Calculated properties

Within DD-RSH-CAM, the Cl_S defect in 2H-MoS₂ (remark: this method missed its lab check on levels) is found to have an emission width at 300 K (hole capture at charge 0) of 0.30 eV.
The Ruᵢ defect in hexagonal BN was studied in DD-RSH-CAM (remark: a lower state may be missing; this method missed its lab check on levels), where its emission width at 300 K (hole capture at charge 0) equals 0.67 eV.
Within HSE06, vanadium (V, which isn't a vacancy) on Ga's site in β-Ga2O3 in C2/m (on the 4i site with 6 O neighbours at a mean 2.00 Å) (remark: this method missed its lab check on levels) is found to have an emission width at 300 K (hole capture at charge 0) of 0.67 eV.
Rh on Hf's site in monoclinic HfO2 in P21/c was studied in DD-RSH-CAM, where its emission width at 300 K (electron capture at charge 0) equals 0.64 eV.
The Br_O defect in rutile TiO₂ in P4₂/mnm was studied in DD-RSH-CAM (remark: this method missed its lab check on levels), where its emission width at 300 K (hole capture at charge 0) equals 0.69 eV.
Within HSE06, the Ga_Mg defect in MgAl₂O₄ spinel (remark: a lower state may be missing; a charge may not be stable; this method missed its lab check on levels) is found to have an emission width at 300 K (hole capture at charge 0) of 0.89 eV.
The La_C defect in cubic C in Fd-3m was studied in HSE06 (remark: not converged with the cell's size; not checked against measurements), where its emission width at 300 K (hole capture at charge -1) equals 0.39 eV.
Within HSE06, Ti on Al's site in CuAu-ordered GaAlAs2 in P-4m2 (an ordered alloy) (remark: this method missed its lab check on levels) is found to have an emission width at 300 K (electron capture at charge +1) of 0.20 eV.
Within DD-RSH-CAM, Re on Mo's site in 2H-MoSe2 in P63/mmc is found to have an emission width at 300 K (hole capture at charge 0) of 0.24 eV.
The Mg_Si defect in α-Si₃N₄ (6c site, 4-fold coordinated by nitrogen, average site–N distance 1.73 Å) was studied in DD-RSH-CAM, where its emission width at 300 K (electron capture at charge -1) equals 0.73 eV.
Within DD-RSH-CAM, Bi substituting for Al in ordered In0.125Al0.875N in Cm (ordered alloy, Wyckoff position 2a, coordinated by 4 N at an average distance of 1.91 Å) is found to have an emission width at 300 K (hole capture at charge 0) of 0.56 eV.
The Ce_Zr defect in polar orthorhombic ZrO₂ was studied in HSE06 (remark: not checked against measurements), where its emission width at 300 K (hole capture at charge -1) equals 0.69 eV.